Computed values

When a neutral copper interstitial defect (Cu<sub>i</sub>) in MoSi<sub>3</sub>C<sub>4</sub> [P3m1, trigonal] (supercell size: 32 atoms, reference: pure elements) is calculated with DFT-r2SCAN (remark: doubtful: it includes the strain energy of another functional's geometry), the formation energy is 2.94 eV. We ran MS2 on the (111) surface of purple plague (AuAl<sub>2</sub>) [Fm-3m, cubic] (thickness t = 10.4 Å) and found that its calculated band gap is 0.00 eV. Experiment gives bulk AuAl2 (Fm-3m) a band gap of 0 eV (a metal, no gap). When the (11-20) surface of bismuth-I (thickness t = 13.7 Å) is calculated with WC, the density of states within about 0.2 eV of the Fermi level is 0.318 states/eV per atom. When neutral selenium on the sulfur site (SeS) in ordered ZnS<sub>0.5</sub>Se<sub>0.5</sub> [R3m, rhombohedral] (supercell size: 28 atoms, reference: pure elements) is calculated with DFT-PBEsol, the formation energy is 0.27 eV.